crystal & symmetry & case & theory & remark & ionization potential (IP) [eV] & expt. \\
\hline
CaLa2ThN4 & I4/mmm & (100) surface, 12.8 Å film & r²SCAN+D4 & - & 2.83 & - \\
MgCdZn3Te5 & R3m & (11-20) surface, 6.6 Å film & vdW-DF2 & - & 5.57 & - \\
orthorhombic ZnInNO & Pmc21 & (010) slab, film thickness 17.4 Å & DFT-PBEsol & - & 5.53 & - \\
CsVCl6 & C2/m & (010) surface, 6.9 Å film & DFT-PBEsol & - & 7.02 & - \\
trigonal lanthanum copper sulfide LaCuS2 & P3m1 & (11-20) slab, film thickness 6.1 Å & DFT-PBEsol & - & 4.13 & - \\
SnGeSe4 & - & sheet & DFT-HSE06 & - & 6.38 & - \\
tetragonal magnesium zinc tungsten nitride MgZn2WN4 & I-42m & (100) slab, film thickness 11.7 Å & DFT (LDA) & - & 6.01 & - \\
monoclinic sodium mercury fluoride Na2HgF4 & C2/m & (001) slab, film thickness 15.3 Å & DFT (LDA) & - & 6.81 & - \\
tetragonal LiMgBN2 & I-4m2 & (100) slab, film thickness 3.8 Å & DFT-HSE06 & - & 5.44 & - \\
tetragonal Cd2HgSSe2 & I-4m2 & (100) slab, film thickness 8.5 Å & DFT-r2SCAN & - & 5.81 & - \\
trigonal potassium bismuth sulfide KBiS2 & P-3m1 & (10-10) slab, film thickness 7.0 Å & DFT-HSE06 & - & 5.74 & - \\
indium phosphide InP & - & (110) slab, film thickness 18.7 Å & WC & - & 5.11 & ionisation energy = 5.77 eV (single crystal, (110) face, 1x1 surface) \\
tetragonal sodium strontium cobalt oxide Na2SrCoO4 & I-4 & (100) slab, film thickness 5.7 Å & DFT-PBEsol & - & 4.83 & - \\
Cd4ZnS4Te & R3m & (11-20) surface, 4.1 Å film & HISS+SOC & - & 6.70 & - \\
SbS2 & - & Te_S center (next to 1 Sb) in a sheet, 1 out of 20 & BLYP+D3 & doubtful: the cells may differ in a second way, such as a distortion that only some of them made, so their differences needn't come from the stated change & 4.46 & - \\
orthorhombic Pb2SeTe & Pmmn & (100) slab, film thickness 4.4 Å & DFT-PBEsol & - & 4.51 & - \\
In3GaP4 & I-42m & (100) surface, 8.7 Å film & DFT-PBEsol & - & 5.30 & - \\
Te2Se & R3m & sheet, 1 layer & r²SCAN+D3(BJ) & doubtful & 5.84 & - \\
thallium fluoride TlF & - & thin (010)-oriented layer, about 9 Å thick, with indium in place of the outermost thallium & DFT-HSE06 & - & 5.88 & - \\
orthorhombic Al2PAs & Pmn21 & (100) slab, film thickness 7.9 Å & DFT-HSE06 & - & 6.18 & - \\
tetragonal Mg2SeTe & I-42d & (110) slab, film thickness 13.1 Å & MS-B86bl & - & 5.98 & - \\
monoclinic cadmium mercury zinc sulfide CdHg4ZnS6 & Cm & (010) slab, film thickness 18.4 Å & r²SCAN+SOC & - & 5.95 & - \\
SrIn2I4 & C2/m & (001) surface, 16.4 Å film & DFT-PBEsol & - & 5.43 & - \\
orthorhombic GeSSe & Pmm2 & 2D form, 1L nanosheet & optB88-vdW & doubtful & 4.51 & - \\